Computed values

Q: What does MACE-MPA-0 (machine-learned potential) give for Ag₄CoIr₃Te₈ (space group R-3m) (remark: doubtful: the cell and its end members may not have kept one structure)?
A: The mixing energy relative to AgIrTe₂ and AgCoTe₂ in the R-3m structure is 12.30 meV/atom.